First-principles data

crystal	symmetry	case	method	result
HfSSe	-	two-dimensional structure, +1.6% in-plane biaxial strain	DFT (LDA)	ionisation energy 5.98 eV
Zr4V4W3Re	No. 12	under uniaxial strain of -2% in the [100] direction	DFT-PBE	maximum first-shell Re–neighbour separation r_max 2.636 Å; mean ε_trans 0.772 %